## Cl-covered Si(001)-2×1, strained by +1.5% in its plane, reaction SiCl2(g) + Cl* → SiCl3* (insertion in a surface bond) at a surface Si atom, 2.44 nm² cell
ωB97M-V//r2SCAN+rVV10 with a CCSD(T) cluster correction results
remark: not checked against measurements
energy of adsorption before reaction, with negative values for bound states: -0.28 eV
E(product) − E(separated reactants): -1.72 eV

## [In(C₄H₄NO₂)(H₂O)₅]²⁺ complex in water, octahedral, singlet, ligand bound by 1 amide N; ligand, in any protonation state: succinimidate
B3LYP-D4/C-PCM with no outer waters results
O–H distance for the bond involving the most positive hydrogen atom: 0.974 angstrom
zero-point energy: 539.5 kJ/mol
coordination number of indium: 6

## lanthanum- and niobium-codoped HfO₂, space group Pbcn (No. 60), cation-site fractions 6.25% La and 6.25% Nb, stress-free, one quasi-random Hf28La2Nb2O64 cell
DFT (PBEsol) results
remark: not checked against measurements
energy difference from the polar Pca2_1 phase, E − E(Pca2_1): 48.8 meV per formula unit

## intermediate structure along the reaction coordinate for gas-phase BH₃ addition to WO₂Cl₂ yielding WH(O)(BH₂O)Cl₂, singlet, with both the old and the new bonds
ωB97X-D3(BJ) results
B–H distance (bond broken in the reaction): 1.39 angstrom
Mayer bond order of the B–H bond broken in the reaction: 0.42
W–H distance (bond formed in the reaction): 1.84 angstrom
W-H Mayer bond order (bond formed by the reaction): 0.52
B–O distance (bond formed in the reaction): 1.49 angstrom
B-O Mayer bond order (bond formed by the reaction): 0.77

## splitting of surface-bound MoNF₄ into surface-bound MoF₄ and one nitrogen adatom on the (001) face of beta-Mo₂N terminated by molybdenum and nitrogen
rev-vdW-DF2 results
remark: this method puts whole depositions too far uphill
energy of reaction with all species adsorbed separately: -0.37 eV

## rs-Al₀.₇₅Sc₀.₂₅N doped with 18.8 cat.% Be and compensated by V_N on 6.25% of the N sites, stress-free, one quasi-random Al27Sc12Be9N45 cell
DFT-LDA results
remark: the same calculation in r2SCAN+rVV10 missed its lab check
ΔE vs. wurtzite (B4): 31.3 meV per formula unit

## pristine Cu(111), reaction Zr(NMe2)4 → C8H23N4Zr* + H* (by C-H scission; Zr(NMe2)4 = tetrakis(dimethylamido)zirconium) at a full inhibitor layer of acetic acid (bound by AcOH → C2H3O2* + ½ H2; 6.7 per nm²), less one molecule per cell,, 1.48 nm² cell, gas at 10 Pa
transition-state theory on optB88-vdW//r2SCAN+rVV10 results
remark: not checked against measurements; an unconfirmed saddle; the inhibitors move aside, over an unknown barrier; with estimated vibrations
Arrhenius activation energy for reaction from the adsorbed state (250 °C): 0.30 eV
log10 k_fwd (k_fwd in s⁻¹, adsorbed reactant) at 250 °C: 7.8
log10(k_rev/s⁻¹) at 250 °C: 6.5
log10 of the reaction probability per surface collision at 250 °C: -2.7

## zinc-blende GaAs (F-43m), vacancy of As next to interstitial H, charge +1, spin 1/2, about Cs symmetry, nucleus: As with 4 Ga at 2.44 to 2.46 Å, 2.46 Å from the atom with the most spin
DD-PBE0 on HSE06 geometries results
remark: this charge is never the stable one; the isotropic part lacks core polarization
⁷⁵As isotropic hfcc: 99.2 MHz
⁷⁵As anisotropic HFCC (A∥ − A_iso)/2: 21.4 MHz

## SiO₂ with an amorphous structure, one triplet O2 molecule, at one cell's lowest site, centred 3.11 Å from the nearest atom of the undisturbed glass, closest contact O to O 3.08 Å
r2SCAN+rVV10 results
remark: not checked against measurements; a learned potential made the glass; the search can miss sites where the gas takes an electron or reacts
solution energy E_sol (gas-phase reference, negative = bound): -0.31 eV
ΔZPE of dissolution: 0.02 eV

## interstitial O near the a-HfO₂/a-In₃GaZn₂O₈ interface, 2.8 Å into the amorphous HfO2 from interface 1, bonded to 3 Hf + 1 O at charge +2, bonded to 3 Hf at charge -2
TASK results
remark: one site in one model; includes a wider rearrangement of the stack; the defect moves or rebonds away from this site; the same calculation in HSE06 missed its lab check
Hubbard U of the defect level, U_eff, with q = -1 as the middle charge state: -0.35 eV

## a-Al₂O₃ on a-InGaZn₄O₇, Al atom (bonded to 4 O at 1.71 to 1.83 Å; 2.0 Å into the amorphous Al2O3 from the interface) in a stack
r2SCAN ΔSCF on HSE06 geometries results
remark: atoms' shifts narrowly missed their lab check; one small model of the interface; the frozen core made Al's shifts 12% off in test molecules
Al 2p CLS vs. mean BE inside a-Al₂O₃: -0.33 eV

## melt-quenched amorphous InGaZnO₄ (quench rate 270 K/ps), Zn atom (with a share of the trapped electrons; neighbours O at 2.02, 2.04 and 2.19 Å; nearest metal Ga at 2.64 Å; 1.73 Å from the defect) at an O vacancy (charge 0; the missing O was bonded to 1 In, 2 Ga and 1 Zn; nearest metals Ga at 1.5 Å, Zn at 1.7 Å, Ga at 2.4 Å, In at 2.5 Å and In at 3.5 Å)
HSE06 on r2SCAN geometries results
remark: such values missed their lab check; a learned potential made the glass
⁶⁷Zn C_Q: 19.5 MHz
quadrupolar asymmetry parameter η_Q: 0.52

## clean m-HfO₂(1̄11), surface O atom (bonded to 2 Hf, and to Hf of the adsorbate; level with the adsorbate-free surface's top heavy atom) beside the adsorbed product of the step HfCp(NMe2)3 → Hf(C5H5)(NMe2)2* + NMe2*, coverage 0.76 per nm²
r2SCAN+rVV10 results
remark: the product may have lower forms
O-Hf bond length (min): 2.07 angstrom
longest O-Hf bond distance: 2.15 angstrom
d(O–Hf_ads): 2.00 angstrom

## Si-substituted Pca2₁ HfO₂, 6.25% of cation sites, clamped to the polar phase's (111) plane at +1% biaxial strain, in its own lowest orientation, one quasi-random Hf30Si2O64 cell
r2SCAN+rVV10 results
mean atomic charge of Si from Bader analysis: 3.30 e
mean atomic charge of Hf from Bader analysis: 2.73 e
mean atomic charge of O from Bader analysis: -1.38 e

## cyclo[CH₂CH₂CH₂CH₂CH₂]* + * → cyclo[CH₂CH₂CH₂CH₂CH]* + H* over Ru(101̄5)
r2SCAN+rVV10//rev-vdW-DF2 results
remark: the same calculation in rev-vdW-DF2 missed its lab check
transition-state energy relative to the adsorbed reactant: 0.18 eV
apparent activation energy relative to the gas-phase reactant: -0.86 eV

## pristine Co(0001), reaction [C6H5N]H* + Ru(EtCp)2 → [C6H5N]Ru(EtCp)* + EtCpH (Ru(EtCp)2 = bis(ethylcyclopentadienyl)ruthenium) at a full inhibitor layer of aniline (bound by aniline → C6H6N* + ½ H2; 2.0 per nm²), 1.47 nm² cell, gas at 10 Pa
transition-state theory on r2SCAN+rVV10 results
remark: not checked against measurements; with estimated vibrations
log10(r_net / s⁻¹) per site at 150 °C, competing reactions neglected: -21.3
log10(r_net / s⁻¹) per site at 250 °C, competing reactions neglected: -17.5
log10(r_net / s⁻¹) per site at 350 °C, competing reactions neglected: -14.8

## anatase polymorph of TiO₂, (001) film strained 50% of the way to the lattice of CaRuO3, space group I41/amd
DD-PBE0 on r2SCAN+rVV10 geometries results
remark: not checked against measurements
calculated band gap E_g: 3.43 eV

## missing O atom near the interface of an Al₂O₃ film on Si(001), 5.4 Å into the amorphous Al2O3 from interface 1, the upper (001) face of Si against Al2O3, at a site bonded to 4 Al
HISS results
remark: one site in one model; a metastable level in HSE06; the same calculation in HSE06 missed its lab check
thermodynamic transition level ε(+1/0) relative to the Si valence band maximum: 1.25 eV

## interstitially incorporated H close to where the HfO₂/SiO₂ stack meets a strained Si₀.₇₅Ge₀.₂₅(001) layer pseudomorphic to Si, 0.5 Å into the Si0.75Ge0.25 from interface 4, the lower (001) face of Si0.75Ge0.25 against SiO2, bonded to 1 Si at charge +1, bonded to 1 Si at charge -1, Fermi level at the VBM of Si0.75Ge0.25, against H2 molecules
HSE06 hybrid DFT results
remark: one site in one model; not checked against measurements
ΔH_f (q = +1): 0.60 eV
ΔH_f (q = 0): 1.26 eV
ΔH_f (q = -1): 1.49 eV

## anatase TiO2 with 1 Er for Ti and 1 F for O in 8 formula units, lowest arrangement found, stress-free, space group Cmm2, the ideal anatase cell's axes a ≤ b
r2SCAN+rVV10 results
remark: not checked against measurements; functionals disagree on whether it's polar; includes local shifts around the defects
site-averaged Ti polar displacement δ_a: 0.000 angstrom
b component of the average Ti polar displacement: 0.000 angstrom
average polar shift of Ti in the c direction: 0.051 angstrom

## c-indium oxide, interstitial magnesium (Mgᵢ), charge +2, no free-carrier scattering, 1e20 defects/cm³
r2SCAN + T-matrix and Boltzmann transport results
remark: this method missed its lab check on dopants that give free carriers; the defect's scattering is probably a little low
lattice thermal conductivity reduction at 300 K: 14 %
additional thermal resistivity at 300 K: 12 m K/kW

## aqueous cleavage of the Zn-O bond of Zn(OH)(H2O)2-OGa(OH)2(H2O) (a cluster model of an oxide of In, Ga, Zn or Sn, such as IGZO or ITO) by HF with H3O⁺, 3 further explicit waters, etchant at 1 mol/L, its parts already together, a path on which the metal first binds the new group
ωB97M-V/C-PCM//B3LYP-D4 results
remark: this method missed its lab check; includes the metal's uptake of water; the metal may hold too few waters; forms with a further bridge, which can be much lower, were left out
reactant-complex free energy at 25 °C, referenced to the free reactants: -85.1 kJ/mol
G_rel of the 1st TS (forming Zn–F bond, 25 °C, zero at separated reactants): -56.0 kJ/mol
Gibbs free energy change from the separated reactants to the bond-intact intermediate bearing a new non-water ligand on the metal center at 25 °C: -87.5 kJ/mol
free energy of the second transition state (Zn–O bond breaking) relative to the isolated reactants at 25 °C: -75.7 kJ/mol
ΔG(separated reactants → product complex) at 25 °C: -77.9 kJ/mol

## wurtzite-structure GaN containing 8.33 at.% magnesium and 8.33 at.% titanium relative to total cations, (0001) film at -2% biaxial strain, one quasi-random Ga40Mg4Ti4N48 cell, single domain
r2SCAN+rVV10 results
remark: not checked against measurements
e33: 0.67 C/m²
e31: -0.61 C/m²
e15: -0.38 C/m²
effective piezoelectric stress coefficient e31,f of a clamped film: -0.81 C/m²

## a-In-Ga-O (cation ratio In:Ga = 1:2), Ga atom (neighbours O at 1.82, 1.94 and 1.98 Å; nearest metal Ga at 2.89 Å; 1.78 Å from the defect) with the most spin in its sphere at an O vacancy (charge +1; the missing O was bonded to 3 Ga; nearest metals Ga at 1.8 Å, Ga at 2.3 Å, Ga at 2.7 Å, Ga at 2.9 Å and Ga at 3.0 Å)
r2SCAN meta-GGA results
remark: a learned potential made the glass; it may ionize in a larger cell; this form is never the stable one in HSE06
site-projected s spin magnetisation (PAW sphere): 0.161 electrons
p component of the local spin magnetization in the PAW sphere: 0.110 electrons
atomic d spin population ρ_d within the PAW radius: 0.002 electrons

## tin in place of an tantalum atom in amorphous TaC, mean over sites
RPBE on r2SCAN geometries results
remark: not checked against measurements; a learned potential made the glass; some hops don't start from their lowest state; sites were chosen for an easy hop of the host's atom
defect-pair binding energy with a neighbouring V_Ta (positive: attractive, negative: repulsive): 0.83 eV

## Mo(NtBu)2(NMe2)2 adsorbed on Mo(110), with half a layer of O in threefold hollows (2×1), coverage 0.55 per nm², intact
r2SCAN+rVV10 results
closest bonding distance of adsorbate Mo to surface O: 2.25 angstrom
closest bonding distance of adsorbate N to surface Mo: 2.33 angstrom
largest Mo-N bond length change, adsorbed minus free molecule: 0.214 angstrom
largest C-N bond length change, adsorbed minus free molecule: 0.036 angstrom

## short-circuited SrIrO₃/PbZr₀.₅Ti₀.₅O₃/SrIrO₃ (001) capacitor with a tetragonal P4mm film and IrO₂-terminated electrodes, 17 cation planes thick, ending in PbO, ordered alloy, cubic perovskite SrIrO3 strained to fit the film, abrupt single-domain model
RPBE on r2SCAN+rVV10 geometries results
remark: the same calculation in r2SCAN+rVV10 missed its lab check; sensitive to spin; includes any change in the interface's bonding
electron barrier with polarization pointing away from the electrode minus that with it pointing toward the electrode: 1.15 eV

## CHCHCCHCHCHC* fragmentation step giving CCHCHCHC* + C₂H₂* on an Rh(111) slab
optB88-vdW//rev-vdW-DF2 results
remark: the same calculation in rev-vdW-DF2 missed its lab check
transition-state energy relative to the adsorbed reactant: 1.10 eV

## wurtzite gallium nitride, gallium-site lithium complexed with a missing nitrogen atom (Li_{Ga}–v_{N}), net spin 1 μB at charge 0 and 0 μB at charge -1, in a metastable form at charge -1
DD-r2SCAN results
remark: one charge is never the lowest (negative U); from an extrapolated curve; such barriers missed their lab check, and real ones can be far lower
classical barrier for hole capture at charge state -1 (configuration-coordinate diagram): 0.12 eV

## OSG (SiCOH) with one methyl group per Si atom (modeled as Si₂₂C₂₂O₃₃H₆₆), reaction Si-CH3 + HCl → Si-Cl + CH4 of one molecule with one Si-CH3 bond, at one 1.84 Å bond picked for a low transition state, with the attacked Si bonded to 3 O and 1 C, and the leaving C to 3 H and 1 Si at angles of 111°, 111° and 112° to the bond
PBE0-D3(BJ) on r2SCAN+rVV10 geometries results
remark: the same calculation in r2SCAN+rVV10 missed its lab check on reaction energies; the glass is a bond-switching model
ΔE_rxn (vs. free molecule + empty glass, by-product removed to the gas phase, negative = favourable): -0.97 eV

## the reaction Ta(HI)N* → TaN* + HI* on N-terminated ε-TaN(10-11)
optB88-vdW//rev-vdW-DF2 results
remark: the same calculation in rev-vdW-DF2 missed its lab check; the saddle is mainly another motion than the bond's breaking; further bonds break past the saddle
transition-state energy relative to the adsorbed reactant: 0.51 eV

## clean (010) face of orthorhombic NiSi (Pnma, shortest axis b), C atom (in C2H5S; bonded to 2 H, C and S) of reacted EtSH (split into C2H5S (on Si) and H (on Si)), coverage 0.89 per nm²
r2SCAN ΔSCF on r2SCAN+rVV10 geometries results
remark: not checked against measurements; the thin slab distorts; the surface is metastable, as it has a lower form; other products may be lower
core-level C 1s binding-energy shift (relative to C bonded to 2 H, C and S in gaseous EtSH, after adding the adsorbate-free surface's work function): -1.81 eV
initial-state part of the C 1s shift (relative to C bonded to 2 H, C and S in gaseous EtSH, after adding the adsorbate-free surface's work function): 1.01 eV
final-state (screening) part of the C 1s shift (relative to C bonded to 2 H, C and S in gaseous EtSH, after adding the adsorbate-free surface's work function): -2.82 eV